Calculated properties

Compound & Case & Functional & Remark & Result \\
\hline
interstitial H in amorphous In-Sn-Zn oxide (In:Sn:Zn = 4:1:1) & 150-atom sample no. 2, Fermi level at the conduction band minimum, against ½H2 & DD-PBE0 & a learned potential made the glass; not checked against measurements; includes a lasting rearrangement of the glass & formation energy at the most stable site (charge -1, as a hydroxyl beside two trapped electrons) 0.29 eV \\
interstitial H in non-crystalline In-Ge oxide of metal ratio In:Ge = 5:1 & 155-atom supercell, sample 6, E_F at the CBM, referenced to ½H2 & HSE06 & a learned potential made the glass; not checked against measurements; includes a lasting rearrangement of the glass & formation energy at the most stable site (charge -1, as a hydroxyl beside two trapped electrons) 0.73 eV \\
H interstitial defect in amorphous SnO2 & sample-averaged, E_F = CBM, ½H2 reference & HSE06 (relaxed in HSE06) & a learned potential made the glass; not checked against measurements & formation energy at the most stable site (charge +1) -1.82 eV; formation energy at the most stable site (charge -1, counting only the hydride at -1) 0.64 eV \\
interstitial H in non-crystalline Sn-Zn oxide of metal ratio Sn:Zn = 1:1 & sample-averaged, E_F = CBM, ½H2 reference & HSE06 & a learned potential made the glass; not checked against measurements & formation energy at the most stable site (charge +1) -1.25 eV; formation energy at the most stable site (charge -1, counting only the hydride at -1) 0.87 eV \\
interstitial H in amorphous In-Hf oxide (In:Hf = 5:1) & 155-atom sample no. 4, Fermi level at the conduction band minimum, against ½H2 & HSE06 & a learned potential made the glass; not checked against measurements & formation energy at the most stable site (charge +1) -1.18 eV; formation energy at the most stable site (charge -1, counting only the hydride at -1) 0.76 eV \\
interstitial H in non-crystalline In-W oxide of metal ratio In:W = 5:1 & 165-atom supercell, sample 4, E_F at the CBM, referenced to ½H2 & HSE06 (relaxed in HSE06) & a learned potential made the glass; not checked against measurements & formation energy at the most stable site (charge +1) -0.95 eV; formation energy at the most stable site (charge -1, counting only the hydride at -1) 0.48 eV \\
interstitial H in amorphous In-Hf-Zn oxide (In:Hf:Zn = 3:1:2) & 145-atom sample no. 6, Fermi level at the conduction band minimum, against ½H2 & HSE06 (relaxed in HSE06) & a learned potential made the glass; not checked against measurements; includes a lasting rearrangement of the glass & formation energy at the most stable site (charge -1, as a hydroxyl beside two trapped electrons) -0.88 eV \\
H at an interstitial site of a-InGaSnZnO (In:Ga:Sn:Zn = 2:1:1:2) & 145-atom supercell, sample 6, E_F at the CBM, referenced to ½H2 & HSE06 & a learned potential made the glass; not checked against measurements; includes a lasting rearrangement of the glass & formation energy at the most stable site (charge -1, as a hydroxyl beside two trapped electrons) 0.31 eV \\
interstitial H in non-crystalline In-Si oxide of metal ratio In:Si = 5:1 & sample-averaged, E_F = CBM, ½H2 reference & DD-PBE0 & a learned potential made the glass; not checked against measurements & formation energy at the most stable site (charge +1) -0.96 eV; formation energy at the most stable site (charge -1, counting only the hydride at -1) 0.27 eV \\
interstitial H in non-crystalline In-Ti oxide of metal ratio In:Ti = 5:1 & 155-atom supercell, sample 4, E_F at the CBM, referenced to ½H2 & HSE06 (relaxed in HSE06) & a learned potential made the glass; not checked against measurements & formation energy at the most stable site (charge +1) -0.72 eV; formation energy at the most stable site (charge -1, counting only the hydride at -1) 0.53 eV \\
interstitial hydrogen in amorphous indium gallium zinc oxide (In:Ga:Zn = 5:1:6) & 162-atom supercell, sample 6, E_F at the CBM, referenced to ½H2 & HSE06 & a learned potential made the glass; not checked against measurements & formation energy at the most stable site (charge +1) -1.05 eV \\
interstitial H in non-crystalline In-Mg oxide of metal ratio In:Mg = 5:1 & 145-atom supercell, sample 4, E_F at the CBM, referenced to ½H2 & DD-PBE0 & a learned potential made the glass; not checked against measurements & formation energy at the most stable site (charge +1) -0.85 eV; formation energy at the most stable site (charge -1, counting only the hydride at -1) 0.89 eV \\